Calculated properties

At the r²SCAN level, N on O's site in a stack of monoclinic HfO2(010) between TiN(001) electrodes (4.3 Å from the electrode's outer plane at interface 1, in the monoclinic HfO2, at a site bonded to 3 Hf, 9.4×10¹³ per cm²) (remark: one site in one model; includes another atom's leaving its site; includes a wider rearrangement of the stack; another form of the defect shifts it differently; only its sign was checked against measurements) shows a ΔSBH for electrons (positive = increase in effective work function) of 0.12 eV.